Q: What does BEEF-vdW give for Zr4TiIn5(110) (P4/mmm) (thickness t = 4.4 Å)?
A: The near-Fermi-level density of states (DOS, window half-width ≈ 0.2 eV) is 2.204 states/eV per atom.

Task: estimate the r²SCAN+D3(BJ)-ATM result for Rh2AgGa2(100) (P4/mbm) (thickness t = 14.2 Å).
Answer: near-Fermi-level density of states (DOS, window half-width ≈ 0.2 eV) 0.398 states/eV per atom

Task: estimate the HSE06 result for Ti2W2C3(110) (C2/m) (thickness t = 8.7 Å).
Answer: near-Fermi-level density of states (DOS, window half-width ≈ 0.2 eV) 0.357 states/eV per atom

Task: estimate the PBEsol result for TiNb5Mo6(001) (Immm) (thickness t = 13.5 Å).
Answer: near-Fermi-level density of states (DOS, window half-width ≈ 0.2 eV) 0.942 states/eV per atom

Task: estimate the r²SCAN+D3(BJ)-ATM result for Zr4AgZn(110) (P4/mmm) (thickness t = 6.9 Å).
Answer: near-Fermi-level density of states (DOS, window half-width ≈ 0.2 eV) 1.212 states/eV per atom

Task: estimate the SCAN+rVV10 result for Ag2CuAl2 (Imm2).
Answer: near-Fermi-level density of states (DOS, window half-width ≈ 0.2 eV) 0.289 states/eV per atom

Q: What does PBEsol give for Nb2Au3(110) (I4/mmm) (thickness t = 4.1 Å)?
A: The near-Fermi-level density of states (DOS, window half-width ≈ 0.2 eV) is 1.253 states/eV per atom.

Q: What does PBEsol give for Mn2Fe5Co(100) (I4mm) (thickness t = 5.9 Å)?
A: The near-Fermi-level density of states (DOS, window half-width ≈ 0.2 eV) is 1.390 states/eV per atom, the spin polarization near E_F is 16.09 % and the maximum site-projected spin moment is 2.565 μ_B.

Q: What does HISS give for RuIrCo3 (Imm2)?
A: The near-Fermi-level density of states (DOS, window half-width ≈ 0.2 eV) is 0.359 states/eV per atom, the spin polarization near E_F is -16.98 % and the maximum site-projected spin moment is 2.160 μ_B.

Q: What does r²SCAN+SOC give for Pd8Au2Te(110) (C2/m) (thickness t = 3.9 Å)?
A: The near-Fermi-level density of states (DOS, window half-width ≈ 0.2 eV) is 1.020 states/eV per atom.

Task: estimate the HSE12+SOC result for a (11-20) film of MgZnIn (approximately 9 Å thick, with Sn on the outermost In sites).
Answer: near-Fermi-level density of states (DOS, window half-width ≈ 0.2 eV) 0.426 states/eV per atom

Task: estimate the LDA result for VMo2CrN4(11-20) (P-6m2) (thickness t = 5.5 Å).
Answer: near-Fermi-level density of states (DOS, window half-width ≈ 0.2 eV) 0.692 states/eV per atom

Task: estimate the HSE06 result for Sr2PdGa3(11-20) (P-6m2) (thickness t = 6.5 Å) (remark: doubtful).
Answer: near-Fermi-level density of states (DOS, window half-width ≈ 0.2 eV) 0.405 states/eV per atom

Task: estimate the r²SCAN result for a (10-11) film of Al (aluminum) (approximately 11 Å thick, with Co on the outermost Al sites).
Answer: near-Fermi-level density of states (DOS, window half-width ≈ 0.2 eV) 0.434 states/eV per atom

Q: What does r²SCAN+SOC give for Pd8AuIn2(001) (Immm) (thickness t = 6.0 Å)?
A: The near-Fermi-level density of states (DOS, window half-width ≈ 0.2 eV) is 0.875 states/eV per atom.

Q: What does OFR2 give for Cr8Rh (I4/mmm)?
A: The near-Fermi-level density of states (DOS, window half-width ≈ 0.2 eV) is 1.000 states/eV per atom.

Q: What does PBEsol give for the (11-20) surface of Nb4InC2Se (P-6m2) (8.1 Å film)?
A: The near-Fermi-level density of states (DOS, window half-width ≈ 0.2 eV) is 0.579 states/eV per atom.

Task: estimate the PBEsol result for Mn2Co4Ga2C(101) (I4/mmm) (thickness t = 4.2 Å).
Answer: near-Fermi-level density of states (DOS, window half-width ≈ 0.2 eV) 1.058 states/eV per atom, spin polarization near E_F -50.98 % and maximum site-projected spin moment 2.912 μ_B

Q: What does optB88-vdW give for Hf2Rh2Au(100) (P4/mbm) (thickness t = 11.0 Å) (remark: doubtful)?
A: The near-Fermi-level density of states (DOS, window half-width ≈ 0.2 eV) is 0.541 states/eV per atom.

Task: estimate the LDA result for Sn2Si3C4Ge(010) (Imm2) (thickness t = 6.9 Å).
Answer: near-Fermi-level density of states (DOS, window half-width ≈ 0.2 eV) 0.207 states/eV per atom

Task: estimate the rev-vdW-DF2 result for the (100) surface of Mg3La2Pd2 (C2/m) (4.8 Å film).
Answer: near-Fermi-level density of states (DOS, window half-width ≈ 0.2 eV) 0.955 states/eV per atom

Q: What does HISS+SOC give for SrPdSb(11-20) (P-6m2) (thickness t = 4.5 Å)?
A: The near-Fermi-level density of states (DOS, window half-width ≈ 0.2 eV) is 0.553 states/eV per atom.

Q: What does optB88-vdW give for a (010) film of Hf2ZrIn3 (about 13 Å thick ({110} on the underlying tetragonal axes), with Cd for the outermost In)?
A: The near-Fermi-level density of states (DOS, window half-width ≈ 0.2 eV) is 0.879 states/eV per atom.

Task: estimate the r²SCAN+SOC result for the (111) surface of UIr3 (Pm-3m) (6.9 Å film).
Answer: near-Fermi-level density of states (DOS, window half-width ≈ 0.2 eV) 1.152 states/eV per atom